Calculated properties

According to r2SCAN+rVV10, the reaction O-GaCl2* + H2O → O-GaCl(OH)* + HCl (co-reactant's ligand exchange; following O-H* + GaCl3 → O-GaCl2* + HCl; the grafted Ga is bonded to one O and one OH of the surface) on (101)-oriented alpha-cristobalite SiO2 with a silanol number of 4.9 OH/nm2 (all single silanols) (in-plane supercell area of 1.63 nm²) (remark: so low a frequency is only rough) has a lower limit on νi of the TS imaginary mode of 106 1/cm.